ordered Ge₀.₇₅Si₀.₂₅O₂ in P3₂21 by DFT (r2SCAN) => bulk modulus K 43 GPa
LiWO₂ in C2/c by r2SCAN+U => bulk modulus K 100 GPa